Computed values

| Formula | Symmetry | Method | Magnitude of the valence-band spin splitting [meV] | Coefficient α of the SOC-induced valence-band spin splitting [eV Å] | Conduction-band spin splitting [meV] | SOC-induced spin-splitting parameter α (conduction band) [eV Å] |
|---|---|---|---|---|---|---|
| Tl5BiS4 | C2/m | r2SCAN + spin-orbit coupling | 0.00 | 0.00 | 0.00 | 0.00 |
| YTiSbO6 | P-31c | r2SCAN + spin-orbit coupling | 0.00 | 0.00 | 0.00 | 0.00 |